tetragonal intermetallic Ba2Mg3In4Al (P-4m2, No. 115) by HSE03 → density of states within about 0.4 eV of the Fermi level 0.395 states/eV per atom
orthorhombic intermetallic Ru7CoAl8 (Cmmm, No. 65) by BEEF-vdW → density of states within about 0.4 eV of the Fermi level 0.741 states/eV per atom
hexagonal intermetallic VWPt6 (P-6m2, No. 187) by DFT-PBEsol → density of states within about 0.4 eV of the Fermi level 0.857 states/eV per atom
tetragonal intermetallic LaRu2Ga2 (I4/mmm, No. 139), Pd-on-Ru substitution, 1 of 10 replaced by DFT-HSE06 → density of states within about 0.4 eV of the Fermi level 0.349 states/eV per atom
monoclinic Br4OTlW (C2/m, No. 12) by r2SCAN+rVV10 → density of states within about 0.4 eV of the Fermi level 0.568 states/eV per atom
orthorhombic intermetallic TiTaW2Co12 (Amm2, No. 38) by DFT-r2SCAN → density of states within about 0.4 eV of the Fermi level 0.769 states/eV per atom
tetragonal strontium copper indium germanide (Sr2Cu4InGe3) (P-4m2, No. 115), neutral Ge vacancy (4-fold site), cell size N_atoms = 30 by OFR2 → density of states within about 0.4 eV of the Fermi level 0.466 states/eV per atom
hexagonal manganese iridium nitride (Mn2IrN) (P-6m2, No. 187), Zn-on-Mn substitution, 1 of 18 replaced by r2SCAN+rVV10 (remark: doubtful: the run may have ended in a false, metastable or unconverged electronic or spin state) → density of states within about 0.4 eV of the Fermi level 0.833 states/eV per atom, spin polarisation near the Fermi level 9.95 %, net spin moment of the cell 48.38 μB, largest spin moment on one atom 3.440 μB
rhombohedral titanium molybdenum carbide (TiMoC) (R3m, No. 160), N-on-C substitution (site 2 of 2), 1 of 8 replaced by r2SCAN+SOC → density of states within about 0.4 eV of the Fermi level 0.672 states/eV per atom
NbRhP (Pnma), neutral P-on-Nb antisite, 24-atom cell by DFT-HSE06 → density of states within about 0.4 eV of the Fermi level 0.372 states/eV per atom
Ti4Si2CdSb5 (Cm), far pair by DFT-HSE06 → density of states within about 0.4 eV of the Fermi level 0.423 states/eV per atom
NbWV2O8 (Cm), F substituting for O (site 4 of 8), 1 in 24 by DFT (LDA) → density of states within about 0.4 eV of the Fermi level 0.456 states/eV per atom, spin polarisation near the Fermi level 64.58 %, net spin moment of the cell 14.95 μB, largest spin moment on one atom 2.044 μB
CaBe2Ge2-type Co2P2Th, As-on-P substitution (4-fold site), 1 of 12 replaced by vdW-DF2 → density of states within about 0.4 eV of the Fermi level 0.513 states/eV per atom, spin polarisation near the Fermi level 3.12 %, net spin moment of the cell 3.749 μB, largest spin moment on one atom 0.752 μB
rocksalt CZr (Fm-3m, No. 225), S-on-C substitution, 1 of 16 replaced by TM → density of states within about 0.4 eV of the Fermi level 0.197 states/eV per atom
La2Au3AgSi4 (P-4m2), Pd substituting for Au (5-fold site), 1 in 12 by DFT-HSE06 → density of states within about 0.4 eV of the Fermi level 0.276 states/eV per atom
tetragonal intermetallic Rh3CuAl2 (P4/mmm, No. 123), neutral antisite Cu on the Rh sublattice (8-fold site), cell size N_atoms = 24 by vdW-DF-cx → density of states within about 0.4 eV of the Fermi level 0.444 states/eV per atom
tetragonal intermetallic W2IrCo (P4/mmm, No. 123), neutral antisite Ir on the W sublattice, cell size N_atoms = 32 by HSE03 → density of states within about 0.4 eV of the Fermi level 0.411 states/eV per atom
CGaTa2 MAX phase by DFT (LDA) → density of states within about 0.4 eV of the Fermi level 0.358 states/eV per atom
rhombohedral CSi6 (R3m, No. 160) by DFT-HSE06 → density of states within about 0.4 eV of the Fermi level 0.028 states/eV per atom
Sr2CaAu2 (P4/mbm) by HISS → density of states within about 0.4 eV of the Fermi level 0.483 states/eV per atom
Zr6CoSe2 (P31m), neutral Zr vacancy (11-fold site), 27-atom cell by DFT-r2SCAN → density of states within about 0.4 eV of the Fermi level 0.731 states/eV per atom
La4PtPd3 (Pmm2), In substituting for Pd (site 2 of 3), 16.7% In by rMS-RPBEl → density of states within about 0.4 eV of the Fermi level 0.748 states/eV per atom
WAl12 (Im-3), Na substituting for Al, 1 in 24 by DFT-PBEsol → density of states within about 0.4 eV of the Fermi level 0.398 states/eV per atom
tetragonal intermetallic Sr2AuAl7 (P4mm, No. 99), Ni-on-Al substitution (site 1 of 5), 1 of 28 replaced by HISS → density of states within about 0.4 eV of the Fermi level 0.256 states/eV per atom
TaRu2Rh (P4/mmm), neutral Ta-on-Rh antisite, 32-atom cell by DFT-PBEsol → density of states within about 0.4 eV of the Fermi level 0.909 states/eV per atom
cubic intermetallic ScCu4Al (F-43m, No. 216), Zn-on-Al substitution, 1 of 4 replaced by DFT-PBEsol → density of states within about 0.4 eV of the Fermi level 0.359 states/eV per atom
rhombohedral iron cobalt silicide (Fe3CoSi4) (R3, No. 146) by DFT-PBEsol → density of states within about 0.4 eV of the Fermi level 0.780 states/eV per atom, spin polarisation near the Fermi level -2.67 %, largest spin moment on one atom 0.488 μB
tetragonal barium tin germanide (BaSn2Ge2) (I4/mmm, No. 139), Cs-on-Ba substitution, 1 of 5 replaced by DFT-PBEsol → density of states within about 0.4 eV of the Fermi level 0.385 states/eV per atom
tetragonal intermetallic Zr2Pd9Ga (P4/mmm, No. 123), Hf-on-Zr substitution, 1 of 4 replaced by DFT-PBEsol → density of states within about 0.4 eV of the Fermi level 0.389 states/eV per atom
monoclinic intermetallic Ni7Zn3 (C2/m, No. 12), Al-on-Ni substitution (site 2 of 4), 7.14% Al substitution by DFT-r2SCAN → density of states within about 0.4 eV of the Fermi level 0.725 states/eV per atom, spin polarisation near the Fermi level -34.86 %, net spin moment of the cell 3.122 μB, largest spin moment on one atom 0.441 μB
tetragonal hafnium gallium sulfide (HfGaS) (P4/nmm, No. 129), neutral antisite Ga on the S sublattice, cell size N_atoms = 24 by DFT-r2SCAN → density of states within about 0.4 eV of the Fermi level 0.273 states/eV per atom
triclinic intermetallic BaAu11Zn (P-1, No. 2), neutral Au vacancy (next to 10 Au), cell size N_atoms = 26 by SOGGA → density of states within about 0.4 eV of the Fermi level 0.290 states/eV per atom